| Formula | Space group | Case | Theory | Remark | Result | measured |
|---|---|---|---|---|---|---|
| Ni6In2BiSb | Pmm2 | - | PET-OMat-S (machine-learned potential) | - | bulk modulus B 117 GPa | - |
| perovskite strontium cobaltite | - | +2% equibiaxial strain in (111) | DFT (PBE) | - | near-Fermi-level density of states (DOS, window half-width ≈ 0.2 eV) 0.687 states/eV per atom; electron spin polarization in an energy window around EF -74.70 %; maximum atom-resolved spin moment 1.845 μ_B | unstrained SrCoO3 (cubic perovskite, Pm-3m): ordered moment 2.1 μB (polycrystal, for Co, electrochemical synthesis) |
| HfSiC2 | P3m1 | -1.5% equibiaxial strain in (11-20) | DFT (PBE) | - | E_strained − E_unstrained 6.338 meV per atom; direction-averaged in-plane stress σip (positive for tension) -5.072 GPa | - |
| CrGa4 | Immm | - | DFT (PBE) | not the ground state | formation energy per atom 0.2 eV per atom | - |
| ordered In0.5Al0.5N | Pna21 | - | DFT (r2SCAN) | - | average volume per atom 13 Å3/atom | - |
| hafnium germanate (HfGeO4) | I41/a | - | DFT (PBEsol) | - | theoretical VBM–CBM gap 4.2 eV | - |
| Ba3ZrTi2O9 | P4mm | -1.2% equibiaxial strain in (001) | rigid-ion Morse (force field) | doubtful | average volume per atom 13 Å3/atom | - |
| In3Al2As4Sb | Cm | - | DFT (PBE) | - | electron effective mass 0.03 m0 | - |
| AsNbO4 | Pmn21 | ε_[001] = -1.2%, uniaxial | PBE+D3(BJ) | - | average volume per atom 15 Å3/atom | - |
| 2H-gallium arsenide | - | - | DFT (PBEsol) | doubtful | ρ_calc 5.300 g/cm³ | GaAs (F-43m): density 5.3161 g/cm³ (298 K, given as specific gravity) |
| cobalt arsenide (CoAs) | Pnma | +3% equibiaxial strain in (001) | DFT (PBE) | - | near-Fermi-level density of states (DOS, window half-width ≈ 0.2 eV) 0.672 states/eV per atom; electron spin polarization in an energy window around EF 0.29 %; maximum atom-resolved spin moment 0.054 μ_B; E_strained − E_unstrained 19.16 meV per atom; direction-averaged in-plane stress σip (positive for tension) 7.317 GPa | - |
| Co3Ni4Cu | P4mm | ε_[100] = +2%, uniaxial | EAM (force field) | - | E_strained − E_unstrained 2.519 meV per atom; applied uniaxial stress (σ > 0 for tension) 3.477 GPa | - |